Simulation summary

According to transition-state theory on optB88-vdW//r²SCAN+rVV10, diethyl disulfide adsorbed on methylated a-SiO2 representing SiOCH, with surface densities of 2.8 nm⁻² for Si-CH3 and 1.4 nm⁻² for OH (10 Pa gas pressure, 1.45 nm² cell) (remark: not checked against measurements; one patch of a glass that a learned potential made; the slab may have a lower form) has a log10 of the equilibrium fractional coverage by the intact molecule, ignoring reactions (250 °C) of -4.6. According to transition-state theory on rev-vdW-DF2//r²SCAN+rVV10, MoOCl4 adsorbed on a full inhibitor layer of butanethiol (bound by BuSH → C4H9* + S* + ½ H2; 2.7 per nm²), less one molecule per cell, on bare W(110) (1.48 nm² cell, gas at 10 Pa) (remark: not checked against measurements; with estimated vibrations) has a log10 of the equilibrium fractional coverage by the intact molecule, ignoring reactions (400 °C) of 0.0. At the transition-state theory on rev-vdW-DF2//r²SCAN+rVV10 level, bis(ethylcyclopentadienyl)ruthenium adsorbed on a full inhibitor layer of 3-hexyne (bound by hexyne + H* → C6H11*; 2.5 per nm²) on amorphous HfO2 with 6.7×10¹⁴ OH/cm² (10 Pa gas pressure, 1.19 nm² cell) (remark: not checked against measurements; one patch of a glass that a learned potential made; with estimated vibrations) shows a log10 of the equilibrium fractional coverage by the intact molecule, ignoring reactions (250 °C) of -8.8. According to transition-state theory on rev-vdW-DF2//r²SCAN+rVV10, tetrakis(ethylmethylamido)hafnium adsorbed on amorphous Ta2O5 with 4.7×10¹⁴ OH/cm² (10 Pa gas pressure, 1.27 nm² cell) (remark: not checked against measurements; crowded by its periodic images; one patch of a glass that a learned potential made; the slab has a lower form) has a log10 of the equilibrium fractional coverage by the intact molecule, ignoring reactions (250 °C) of -2.7. According to transition-state theory on rev-vdW-DF2//r²SCAN+rVV10, MoCl5 adsorbed on a full inhibitor layer of acetic acid (bound by AcOH → C2H3O2* + ½ H2; 7.6 per nm²), less one molecule per cell, on pristine Ru(0001) (10 Pa gas pressure, 1.57 nm² cell) (remark: not checked against measurements; the adsorbed precursor is ionized, so this holds only at about one per cell; with estimated vibrations) has a log10 of the equilibrium fractional coverage by the intact molecule, ignoring reactions (400 °C) of -2.7. According to transition-state theory on rev-vdW-DF2//r²SCAN+rVV10, MoO2Cl2 adsorbed on a full inhibitor layer of butanethiol (bound by BuSH → C4H9S* + H*; 5.1 per nm²), less one molecule per cell, on bare C54-TiSi2(001) (1.57 nm² cell, gas at 10 Pa) (remark: not checked against measurements; the slab has a lower form; with estimated vibrations) has a log10 of the equilibrium fractional coverage by the intact molecule, ignoring reactions (400 °C) of -1.6. According to transition-state theory on optB88-vdW//r²SCAN+rVV10, (benzene)(1,3-cyclohexadiene)ruthenium adsorbed on a full inhibitor layer of acetic acid (bound by AcOH + NH2* → C2H3O2* + NH3; 4.3 per nm²) on amorphous Si3N4 with surface densities of 4.3 NH2 and 4.3 NH per nm² (10 Pa gas pressure, 1.16 nm² cell) (remark: not checked against measurements; one patch of a glass that a learned potential made; the slab has a lower form; with estimated vibrations) has a log10 of the equilibrium fractional coverage by the intact molecule, ignoring reactions (250 °C) of -5.0. At the transition-state theory on optB88-vdW//r²SCAN+rVV10 level, tetrakis(dimethylamido)hafnium adsorbed on a full inhibitor layer of acetic acid (bound by AcOH + OH* → C2H3O2* + H2O; 3.4 per nm²), less one molecule per cell, on W native oxide, modeled as a-WO3 with 4.1 OH/nm² (10 Pa gas pressure, 1.46 nm² cell) (remark: not checked against measurements; one patch of a glass that a learned potential made; with estimated vibrations) shows a log10 of the equilibrium fractional coverage by the intact molecule, ignoring reactions (250 °C) of -2.9. According to transition-state theory on HSE06-D3(BJ)//r²SCAN+rVV10, butanethiol adsorbed on Ge(100)-(2×1) with H-Ge-Ge-H surface dimers (one H per dimer atom) (10 Pa gas pressure, 1.28 nm² cell) (remark: not checked against measurements) has a log10 of the equilibrium fractional coverage by the intact molecule, ignoring reactions (250 °C) of -8.2. According to transition-state theory on r²SCAN+rVV10, HfCl4 adsorbed on a full inhibitor layer of acetylacetone (enol) (bound by Hacac + OH* → C5H7O2* + H2O; 2.5 per nm²) on disordered RuO2 adlayer on Ru(0001) with surface OH coverage of 3.8 per nm² (model of native RuOx on Ru) (10 Pa gas pressure, 1.57 nm² cell) (remark: not checked against measurements; one patch of a glass that a learned potential made; with estimated vibrations) has a log10 of the equilibrium fractional coverage by the intact molecule, ignoring reactions (250 °C) of 0.0. According to transition-state theory on r²SCAN+rVV10, TiCl4 adsorbed on pristine Co(0001) (10 Pa gas pressure, 0.84 nm² cell) has a log10 of the equilibrium fractional coverage by the intact molecule, ignoring reactions (250 °C) of 0.0. At the transition-state theory on optB88-vdW//r²SCAN+rVV10 level, bis(cyclopentadienyl)cobalt adsorbed on a full inhibitor layer of acetic acid (bound by AcOH → C2H3O2* + ½ H2; 6.7 per nm²), less one molecule per cell, on bare Cu(111) (1.48 nm² cell, gas at 10 Pa) (remark: not checked against measurements; with estimated vibrations) shows a log10 of the equilibrium fractional coverage by the intact molecule, ignoring reactions (250 °C) of -4.1.